Mg2Pt (space group I4/mcm) / the bands' velocities (r2SCAN, with PBEsol's spin-orbit correction) / ħω_p (r²SCAN): 4.15 eV
V2RhS4 (space group C2/m) / r²SCAN / formation enthalpy: -1.03 eV atom⁻¹
CsLiZnSe2 (space group I-4m2) / r²SCAN / formation enthalpy: -1.27 eV atom⁻¹
permingeatite (Cu3SbSe4) / r²SCAN / net spin moment: 0.00 μB per atom
CeSiO4 (space group I41/amd) / r²SCAN / κ_lat along the a axis at room temperature from the phonon Boltzmann equation in r2SCAN: 10.29 W m-1 K-1 / κL along b at room temperature (r2SCAN, phonon BTE): 10.29 W m-1 K-1 / lattice thermal conductivity κL in the c direction at room temperature from the phonon BTE with the r2SCAN functional: 13.01 W m-1 K-1 / phonon mean free path at 50% cumulative lattice thermal conductivity at room temperature (BTE, r2SCAN): 37.1 nm / mean κ_lat at room temperature with no phonon–isotope scattering (r2SCAN phonon BTE): 11.24 W m-1 K-1 / four-phonon contribution to the total scattering rate of heat-carrying phonons at room temperature (BTE, r2SCAN): 5.0 %
half-Heusler SnCoTa, (110) surface plane, spin-restricted / r²SCAN / surface formation energy: 2.42 J/m2
NaLaS2O8 (space group P-1) / r2SCAN+rVV10 / mass per unit volume: 3.98 g/cm^3 / E_compound − E_competing phases: -42 meV atom⁻¹ / E_coh per atom: 5.17 eV atom⁻¹
Al2Ni3Ti (space group P-3m1), spin-orbit: if heavy / anisotropic Eliashberg theory in r2SCAN / superconducting transition temperature from anisotropic Eliashberg theory in r2SCAN, including any correction for spin-orbit coupling: 0.0 K
Zr3HfO8 (space group P-1) / r²SCAN / bulk elastic modulus: 193 GPa
Heusler GaTaNi2 / Meep, on r2SCAN / polarization extinction ratio (PER) of the wire grid at 248 nm: 31.2 dB / wire-grid polarizer transmittance at 248 nm: 52 %
Ta5ZrC6 (space group C2/m) / anisotropic Eliashberg theory in r2SCAN / Tc within anisotropic Migdal-Eliashberg theory at the r2SCAN level: 8.6 K
SnSc2Te4 (space group C2/m), (100) surface plane / r2SCAN+rVV10 (remark: may be polar) / surface formation energy: 0.65 J/m2
SnTi3O8 (space group Cmmm) / DD-r2SCANH with spin-orbit coupling / calculated band-gap energy: 3.65 eV
Cr4CdAgSe8 (space group F-43m) / r²SCAN / net spin moment: 0.80 μB per atom
Hg2Mg3Se5 (space group C2), (101) surface plane / r²SCAN / surface formation energy: 0.39 J/m2
WRb2O4 (space group C2/m) / perturbation theory (r2SCAN) / ε∞ (AMSET input): 2.5
ZnAlSbTe (space group R3m) / r²SCAN / atomic volume: 29.1 A^3/atom
InBaAs (space group P4/nmm), (001) surface plane / r2SCAN+rVV10 / surface formation energy: 0.44 J/m2
AlGa2AsTe3 (space group Cm) / HSE / formation enthalpy: -0.46 eV atom⁻¹
VZrO4 (space group C2/c) / r2SCAN+U / mass per unit volume: 5.46 g/cm^3
Pd13Ge2 (space group P-1) / r²SCAN / width of the spectral range with hyperbolic behavior: 0.00 eV / C*ab: 5 / CIELAB lightness: 83 / redness (a*): 1 / b* (yellowness/blueness): 5 / smallest principal plasma frequency ħω_p: 3.54 eV
Al13Fe2 (space group P-1) / r²SCAN / calculated band-gap energy: 0.00 eV
Mo2La3O10 (space group P1) / r2SCAN+U, with HSE06's ε∞ / static relative permittivity: 23.8
Li2GeS3 (space group Cmc21) / r²SCAN / κ_lat along the a axis at room temperature from the phonon Boltzmann equation in r2SCAN: 5.32 W m-1 K-1 / κL along b at room temperature (r2SCAN, phonon BTE): 6.17 W m-1 K-1 / lattice thermal conductivity κL in the c direction at room temperature from the phonon BTE with the r2SCAN functional: 7.83 W m-1 K-1 / phonon mean free path at 50% cumulative lattice thermal conductivity at room temperature (BTE, r2SCAN): 54.6 nm / mean κ_lat at room temperature with no phonon–isotope scattering (r2SCAN phonon BTE): 6.56 W m-1 K-1 / four-phonon contribution to the total scattering rate of heat-carrying phonons at room temperature (BTE, r2SCAN): 12.8 %